DFT results

- clean 2×1 Si(001) with all top-layer sites occupied by phosphorus, neutral Bi atom on Si's site, surface cell area 2.36 nm²: HSE06-D3(BJ)//r²SCAN+rVV10 (remark: r2SCAN+rVV10 missed its lab check; its electronic state is in doubt) E_seg, 9th → 2nd layer (negative if favorable) -0.96 eV, energy of the atom in the third layer between the dimer rows relative to the ninth layer -0.49 eV, segregation energy to the 4th atomic layer from the 9th, between the dimer rows (negative = energetically favored) -0.29 eV, E(layer 4, under a dimer row) − E(layer 9) 0.19 eV, segregation energy to the 6th atomic layer from the 9th (negative = energetically favored) -0.04 eV
- clean Ge(001)-2×1, strained by −3.0% in its plane, neutral B atom on Ge's site, 1.20 nm² cell: rev-vdW-DF2//r²SCAN+rVV10 (remark: r2SCAN+rVV10 missed its lab check; includes a rearrangement of the surface) E_seg, 9th → 2nd layer (negative if favorable) 0.10 eV
- H-terminated Si(001)-(2×1) under −1.5% in-plane strain, neutral Bi atom on Si's site, surface cell area 2.29 nm²: HSE06-D3(BJ)//r²SCAN+rVV10 (remark: r2SCAN+rVV10 missed its lab check; its electronic state is in doubt) E_seg, 9th → 2nd layer (negative if favorable) -0.15 eV, energy of the atom in the third layer between the dimer rows relative to the ninth layer -0.09 eV, E_seg(9→3), site below a dimer row, negative = favourable 0.14 eV, segregation energy to the 4th atomic layer from the 9th, between the dimer rows (negative = energetically favored) -0.13 eV, E(layer 4, under a dimer row) − E(layer 9) 0.20 eV, segregation energy to the 6th atomic layer from the 9th (negative = energetically favored) 0.01 eV
- clean 2×1 Si(001) with all top-layer sites occupied by arsenic, neutral Sn atom on Si's site, surface cell area 2.36 nm²: RPBE//r²SCAN+rVV10 (remark: r2SCAN+rVV10 missed its lab check) E_seg, 9th → 2nd layer (negative if favorable) -0.51 eV, energy of the atom in the third layer between the dimer rows relative to the ninth layer -0.38 eV, segregation energy to the 4th atomic layer from the 9th, between the dimer rows (negative = energetically favored) -0.27 eV, E(layer 4, under a dimer row) − E(layer 9) 0.20 eV, segregation energy to the 6th atomic layer from the 9th (negative = energetically favored) -0.02 eV